At the r²SCANh level, tetragonal ZnCuKTe2 (space group I-4m2) shows a net magnetization of 0.00 μ_B/atom.